DFT results

SiH₂(OSiH₃)–OSiH₃ + H2O reaction in aqueous solution (Si–O cleavage, cluster model of hydrogen silsesquioxane), associative mechanism, in pure water, 3 extra water molecules treated explicitly by r2SCAN-D4/SMD//B3LYP-D4 (remark: this method missed its lab check; the change with temperature is unreliable) => base-10 logarithm of the per-bond Eyring rate (s⁻¹) in neat water at 80 °C 2.2, base-10 logarithm of the per-bond Eyring rate (s⁻¹) in neat water at 160 °C 2.6
CCHCHCCHC adsorbed on Rh(111) precovered with 3.0 I per nm², 1.01 nm² cell by rev-vdW-DF2 (remark: this method missed its lab check on clean surfaces) => formation energy ΔE_f with respect to gaseous CH₄ and H₂ 6.64 eV, adsorption energy penalty vs. the clean surface (positive = weaker binding) 0.51 eV
gas-phase ion-pair formation e⁻ + Ru(EtCp)(CO) → Ru(EtCp)⁻ + CO⁺ + e⁻ by r2SCAN-D4//ωB97X-D3(BJ) (remark: not checked against measurements; a ground state's spin is unsure) => thermochemical threshold E_th(0 K) 16.02 eV
amorphous In-Ga oxide (In:Ga = 2:1), In atom (with a share of the trapped electrons; neighbours O at 2.11, 2.17, 2.33, 2.37 and 2.44 Å; nearest metal Ga at 2.60 Å; 2.51 Å from the defect) at interstitial H (charge -1; as a hydroxyl; nearest metals In at 2.4 Å, In at 2.5 Å, In at 2.6 Å, Ga at 2.8 Å and In at 3.1 Å) by LAK ΔSCF on r2SCAN geometries (remark: not checked against measurements; a learned potential made the glass; the structure isn't a minimum in HSE06; it may ionize in a larger cell; metals trap two of the electrons, and in HSE06 such forms are almost never as stable as charge +1; without the cell's charged background, about 0.2 eV higher per unit of positive charge) => E_B(In 3d) − ⟨E_B(In 3d, defect-free film)⟩ -0.78 eV
pristine RuAl (110) facet, O atom (bonded to C, and to Al of the surface) of intact adsorbed COS, surface coverage 1.00 nm⁻² by PBEsol ΔSCF on r2SCAN+rVV10 geometries (remark: its lab check passed, but had no case like this; at best metastable, as a reacted form is lower) => oxygen 1s electron binding energy below the Fermi level after calibration against a single experimental peak 530.53 eV
underdense amorphous InGaZnO₄ of density 4.75 g/cm³, O atom (bonded to 1 Ga and 2 Zn; 3.13 Å from the defect) at interstitial H (charge -1; as H on metal; nearest metals Zn at 1.6 Å, Zn at 1.7 Å, Ga at 3.7 Å, In at 3.8 Å and Zn at 3.9 Å) by LAK on r2SCAN geometries (remark: such values missed their lab check; a learned potential made the glass; usually not the lowest form at this charge; includes a lasting rearrangement of the glass) => electric quadrupole coupling constant C_Q of the O-17 nucleus 4.64 MHz
Hf at the Σ3 (112)[1-10] symmetric tilt grain boundary in bcc Mo, one solute atom per 0.73 nm² by GGA-PBEsol (remark: the same calculation in r2SCAN missed its lab check) => segregation energy at the preferred site with respect to the substitutional position in bulk Mo (negative = exothermic) -0.01 eV
SiMe3Cl adsorbed on bare Si0.5Ge0.5(100), with buckled dimers (p(2×2)), coverage 0.82 per nm², reacted: split into SiC3H9 (on Ge) and Cl (on Si), 1 Si-Cl bond opened by rev-vdW-DF2//r2SCAN+rVV10 (remark: the same calculation in r2SCAN+rVV10 missed its lab check; one random arrangement of the alloy; other products may be lower) => reactive adsorption energy from the gas (negative if exothermic) -1.70 eV